We ran DFT-PBEsol on triclinic Cu3K2Ge5O14 (P-1, No. 2) and found that its largest atomic spin magnetic moment is 0.615 Bohr magnetons.
When MnPd4Zn3 (Pmmm) is calculated with r2SCAN+rVV10, the net magnetic moment μ is 0.59 Bohr magnetons per atom.
When trigonal Ti2Hf3Se9Te (P3m1, No. 156) is calculated with SG4, the DOS within ~0.4 eV of E_F is 0.261 states/eV per atom.
When tetragonal NiSc2La (P4/mmm, No. 123) is calculated with SevenNet-l3i5 (machine-learned potential), the elastic stiffness constant C11 is 86.85 GPa, the elastic stiffness constant C12 is 33.50 GPa, the elastic stiffness constant C13 is 36.56 GPa, the elastic stiffness constant C33 is 82.49 GPa and the elastic stiffness constant C44 is -47.61 GPa.
When CuAg3O4 (Fmmm) is calculated with SevenNet-0 (machine-learned potential), the formation energy per atom is -0.26 eV per atom.
We ran OFR2 on a neutral gallium-on-platinum antisite in tetragonal GaPtLaN (P4/nmm, No. 129) (32-atom cell) and found that its DOS within ~0.4 eV of E_F is 0.337 states/eV per atom.
We ran DFT-PBEsol on orthorhombic AgAu4Pt (Cmc21, No. 36) and found that its average volume per atom is 16.6 Å3/atom.
When monoclinic Sn4Nb2S6Se5Cl (Cm, No. 8) (close pair) is calculated with HSE06+D3(BJ) (remark: doubtful: it includes the strain energy of another functional's geometry), the pairwise interaction energy ΔE_int (positive = repulsive) is -0.296 eV.
We ran PET-OMAD-S (machine-learned potential) on monoclinic In3Ag8 (C2/m, No. 12) and found that its incompressibility is 94 GPa.
When the (1 1 1) facet of cubic CrV (Fd-3m, No. 227) (13.3 Å film) is calculated with DFT-HSE06, the workfunction is 4.04 eV.
We ran PET-MAD-S 1.6 (machine-learned potential) on a neutral aluminum-on-hafnium antisite in rhombohedral AlCr3Hf2 (R-3m, No. 166) (24-atom cell, from the pure elements) and found that its formation energy is 0.56 eV.
We ran PET-OMAD-S (machine-learned potential) on monoclinic W4Ti3HfAs8 (Cm, No. 8) and found that its formation energy per atom is -0.48 eV per atom.
When a neutral palladium-on-silver antisite in tetragonal Ag2Pd9Nb (P4/mmm, No. 123) (24-atom cell, from the pure elements) is calculated with SevenNet-l3i5 (machine-learned potential), the formation energy is 0.15 eV.
When the (1 0 1) facet of L10 RhV (6.5 Å film) is calculated with DFT-r2SCAN, the DOS within ~0.2 eV of E_F is 1.131 states/eV per atom.
When a silver-for-copper substitution in Al2CuO4 spinel (1 in 4) is calculated with DFT-PBEsol, the length of lattice vector a is 8.153 angstrom, the mean dopant-site bond length (CN = 4) is 2.088 angstrom and the ΔV_atom/V_atom is 2.757 %.
We ran DFT-PBEsol on the (100) surface of Au4GaSnSb2 (I4/mmm) (8.4 Å film) and found that its surface energy γ is 0.46 J/m².
When monoclinic Ga8Te3Se3S2 (Cm, No. 8) is calculated with HSE06+D3(BJ), the calculated largest E_g near the Fermi energy is 1.544 eV and the calculated HOMO-LUMO energy gap ΔE_HL is 1.544 eV.
When rhombohedral Ti2PSe2 (R-3m, No. 166) is calculated with HISS, the DOS within ~0.2 eV of E_F is 0.318 states/eV per atom.
When the (0 1 0) facet of orthorhombic In4AuPdSr2 (Amm2, No. 38) (11.4 Å film) is calculated with r2SCAN+SOC (remark: doubtful), the DOS within ~0.2 eV of E_F is 0.519 states/eV per atom.
We ran r2SCAN+D3(BJ) on a sheet of ZrSnS4 (Cm) (2 layers) and found that its E_vac − E_CBM is 6.27 eV.
We ran MACE-MPA-0 (machine-learned potential) on a neutral Ir vacancy in LaIrIn4 (Pmma) (24-atom cell, from the pure elements) and found that its formation energy is 1.03 eV.
When a lithium-for-silicon substitution (site 2 of 2) in trigonal Pd2Si (P31m, No. 157) (1 in 9) is calculated with DFT-PBEsol, the DOS within ~0.4 eV of E_F is 0.320 states/eV per atom.
We ran HISS+SOC on the (0 1 0) facet of monoclinic HfLa2CaO6 (P21/c, No. 14) (6.0 Å film) and found that its E_vac − E_VBM is 6.46 eV.
We ran optB86b-vdW on a sheet of monoclinic Pt2SnS2Se4 (C2/m, No. 12) (1 layer) and found that its E_vac − E_CBM is 4.59 eV.